At the HSE06+D3 level, C5H4N2O2 [P21/m] (-3% [010] uniaxial strain) shows a longest N bond length in the first coordination shell of 1.332 Å and a strain averaged over the two transverse directions of 0.041 %.